First-principles data

Formula  Space group  Case  Method  Remark  Result
β-CSi  -  Al-Al pair (Al_Si–Al_Si), 3C polytype, charge -1, spin 1/2, about C2v symmetry, nucleus: C with 4 Si at 1.87 to 1.89 Å, 3.0 Å from the atom with the most spin, mean of 4 alike  r²SCAN on HSE06 geometries  -  net spin on the atom (in its Voronoi cell) 0.024 electrons
ferroelectric orthorhombic HfO2  -  substitutional Lu impurity at the Hf site, charge 0, spin 1/2, about C1 symmetry, nucleus: Lu with 7 O at 2.13 to 2.43 Å, part of the defect, 4.66 Å from the atom with the most spin  r²SCAN on HSE06 geometries  a lower, rearranged state exists; the defect's images may have set the spin's place; the electron may be partly the host's own  net spin on the atom (in its Voronoi cell) 0.014 electrons
cubic Y2O3  Ia-3  Co on Y's site, charge +2, spin 3, on the Y site with 6 O at a mean 2.28 Å, about C1 symmetry, nucleus: Y with 6 O at 2.20 to 2.45 Å, 3.81 Å from the atom with the most spin  PBEsol on HSE06 geometries  a lower, rearranged state exists  net spin on the atom (in its Voronoi cell) -0.003 electrons
zinc-blende GaAs  F-43m  Mn on Ga's site, charge 0, spin 2, about C3v symmetry, nucleus: Ga with 4 As at 2.45 to 2.46 Å, 4.0 Å from the atom with the most spin, mean of 3 alike  hybrid DFT (HSE06)  -  net spin on the atom (in its Voronoi cell) 0.002 electrons; net s spin on the atom (in its PAW sphere) 0.004 electrons; net p spin on the atom (in its PAW sphere) -0.003 electrons; net d spin on the atom (in its PAW sphere) -0.002 electrons
β-Ga2O3  C2/m  Mg on Ga's site next to Si on Ga's site, charge +1, spin 1/2, on the Ga site with 4 O at a mean 1.84 Å and the Ga site with 6 O at a mean 2.00 Å, about C1 symmetry, nucleus: Mg with 6 O at 2.00 to 2.14 Å, part of the defect, 2.14 Å from the atom with the most spin  hybrid DFT (HSE06)  -  net spin on the atom (in its Voronoi cell) -0.003 electrons; net s spin on the atom (in its PAW sphere) -0.001 electrons; net p spin on the atom (in its PAW sphere) -0.001 electrons
corundum (Al2O3)  -  Zn-C pair (Zn_Al–C_O), charge 0, spin 1/2, about C1 symmetry, nucleus: Al with 6 O at 1.83 to 1.98 Å, 2.89 Å from the atom with the most spin  r²SCAN on HSE06 geometries  this charge is never the stable one  net spin on the atom (in its Voronoi cell) 0.006 electrons
Ge  -  Ga–vacancy pair (Vac_Ge–Ga_Ge), at the measured lattice, charge -2, spin 1/2, about Cs symmetry, nucleus: Ga with 3 Ge at 2.43 Å, part of the defect, 3.73 Å from the atom with the most spin  hybrid DFT (HSE06)  probably depends on the cell's size; sensitive to the k-mesh  net spin on the atom (in its Voronoi cell) -0.001 electrons; net s spin on the atom (in its PAW sphere) -0.001 electrons; net d spin on the atom (in its PAW sphere) 0.002 electrons
ordered Hf0.5Zr0.5O2  Pc  W-Mg pair (W_Hf–Mg_Hf), polar orthorhombic phase, Hf and Zr in alternate (001) planes, charge -1, spin 1/2, about C1 symmetry, nucleus: Zr with 7 O at 2.02 to 2.26 Å, 3.44 Å from the atom with the most spin  r²SCAN on HSE06 geometries  -  net spin on the atom (in its Voronoi cell) 0.005 electrons
beta-N4Si3  -  Ge-Ge pair (Ge_Si–Ge_Si), charge -1, spin 1/2, about C1 symmetry, nucleus: Si with 4 N at 1.66 to 1.74 Å, 3.07 Å from the atom with the most spin  hybrid DFT (HSE06)  this charge is never the stable one  net spin on the atom (in its Voronoi cell) 0.030 electrons; net s spin on the atom (in its PAW sphere) 0.004 electrons; net p spin on the atom (in its PAW sphere) 0.010 electrons; net d spin on the atom (in its PAW sphere) 0.008 electrons
sinoite (N2OSi2)  -  O-N pair (O_N–N_O), charge +1, spin 1/2, about C1 symmetry, nucleus: Si with 3 N at 1.66 to 1.70 Å and 1 O at 1.78 Å, 1.66 Å from the atom with the most spin  hybrid DFT (HSE06)  -  net spin on the atom (in its Voronoi cell) 0.002 electrons; net s spin on the atom (in its PAW sphere) -0.004 electrons; net p spin on the atom (in its PAW sphere) -0.009 electrons; net d spin on the atom (in its PAW sphere) 0.008 electrons
alpha-quartz SiO2  P3221  Ge on Si's site next to S on O's site, charge +1, spin 1/2, about C1 symmetry, nucleus: Si with 3 O at 1.58 to 1.59 Å and 1 S at 2.18 Å, 2.18 Å from the atom with the most spin  PBEsol on HSE06 geometries  -  net spin on the atom (in its Voronoi cell) -0.001 electrons
cubic diamond (C)  -  substitutional Mo atom, charge 0, spin 1, about Td symmetry, nucleus: C with 4 C at 1.52 to 1.54 Å, 5.07 Å from the atom with the most spin, mean of 12 alike  r²SCAN on HSE06 geometries  -  net spin on the atom (in its Voronoi cell) 0.001 electrons
diamond cubic Si  Fd-3m  Ga on Si's site next to interstitial Co, charge 0, spin 1, about C3v symmetry, nucleus: Si with 4 Si at 2.36 to 2.39 Å and 1 Co at 2.75 Å, 2.75 Å from the atom with the most spin, mean of 3 alike  DD-PBE0 on HSE06 geometries  -  net spin on the atom (in its Voronoi cell) -0.001 electrons
zircon-type O4SiZr  -  Y-N pair (Y_Zr–N_O), charge 0, spin 1, about Cs symmetry, nucleus: Si with 3 O at 1.58 to 1.60 Å and 1 N at 1.78 Å, 1.78 Å from the atom with the most spin  DD-PBE0 on HSE06 geometries  -  net spin on the atom (in its Voronoi cell) 0.001 electrons
hexagonal La2O3  -  Y-Y pair (Y_La–Y_La), charge +1, spin 1/2, about Cs symmetry, nucleus: Y with 7 O at 2.22 to 2.89 Å, part of the defect, 2.56 Å from the atom with the most spin, mean of 2 alike  PBEsol on HSE06 geometries  -  net spin on the atom (in its Voronoi cell) -0.008 electrons
GaP  -  vacancy-Mg pair (Vac_P–Mg_Ga), charge -3, spin 1/2, about Cs symmetry, nucleus: Ga with 4 P at 2.35 to 2.38 Å, 4.17 Å from the atom with the most spin, mean of 2 alike  DD-PBE0 on HSE06 geometries  -  net spin on the atom (in its Voronoi cell) 0.026 electrons
zircon-type HfO4Si  -  F-Al pair (F_O–Al_Si), charge -1, spin 1/2, about Cs symmetry, nucleus: Si with 4 O at 1.60 to 1.63 Å, 3.6 Å from the atom with the most spin  DD-PBE0 on HSE06 geometries  this charge is never the stable one  net spin on the atom (in its Voronoi cell) 0.009 electrons
wurtzite GaN  P63mc  Li on Ga's site next to Sn on Ga's site, charge 0, spin 1/2, about C1 symmetry, nucleus: Sn with 4 N at 2.00 to 2.08 Å, part of the defect, 4.67 Å from the atom with the most spin  DD-PBE0 on HSE06 geometries  -  net spin on the atom (in its Voronoi cell) 0.000 electrons
monoclinic ZrO2  P21/c  Hf on Zr's site next to La on Zr's site, charge 0, spin 1/2, about C1 symmetry, nucleus: Hf with 7 O at 2.02 to 2.50 Å, part of the defect, 2.04 Å from the atom with the most spin  DD-PBE0 on HSE06 geometries  a lower, rearranged state exists  net spin on the atom (in its Voronoi cell) -0.014 electrons
α-quartz GeO2  P3121  Al on Ge's site next to P on Ge's site, charge +1, spin 1/2, about C1 symmetry, nucleus: P with 4 O at 1.52 to 1.55 Å, part of the defect, 4.12 Å from the atom with the most spin  r²SCAN on HSE06 geometries  HSE06, which gave the structure, may spread the hole too far  net spin on the atom (in its Voronoi cell) 0.000 electrons
rutile O2Sn  -  substitutional Co impurity at the Sn site, charge -1, spin 2, about D2h symmetry, nucleus: Sn with 6 O at 2.03 to 2.09 Å, 3.68 Å from the atom with the most spin, mean of 4 alike  DD-PBE0 on HSE06 geometries  -  net spin on the atom (in its Voronoi cell) 0.002 electrons
rutile O2Ti  -  substitutional Mo impurity at the Ti site, charge 0, spin 1, about C2h symmetry, nucleus: Ti with 6 O at 1.89 to 2.00 Å, 2.97 Å from the atom with the most spin, mean of 2 alike  PBEsol on HSE06 geometries  -  net spin on the atom (in its Voronoi cell) 0.059 electrons
AlN  -  Ca-Ca pair (Ca_Al–Ca_Al), charge +1, spin 3/2, about C1 symmetry, nucleus: Al with 4 N at 1.85 to 1.90 Å, 3.54 Å from the atom with the most spin  PBEsol on HSE06 geometries  the ground state is unsure  net spin on the atom (in its Voronoi cell) -0.003 electrons